First-principles data

| formula | method | remark | log10 of the forward rate constant in s⁻¹ (200 °C) | log10 of the forward rate constant in s⁻¹ (300 °C) | log10 of the forward rate constant in s⁻¹ (400 °C) | log10 of the backward rate constant in s⁻¹ (300 °C, per site at unit coverages) |
|---|---|---|---|---|---|---|
| decomposition of surface-bound CH3CH(CH3)O to surface-bound CH3C(CH3)O and hydrogen adatom on Ru(0001) | harmonic transition-state theory on rev-vdW-DF2 | this method missed its lab check on barriers | 6.4 | 7.6 | 8.4 | 7.4 |
| decomposition of surface-bound CCO to surface-bound C2 and oxygen adatom on Mo(111) | harmonic transition-state theory on optB88-vdW//rev-vdW-DF2 | the same calculation in rev-vdW-DF2 missed its lab check on barriers | 6.7 | 7.9 | 8.7 | -2.5 |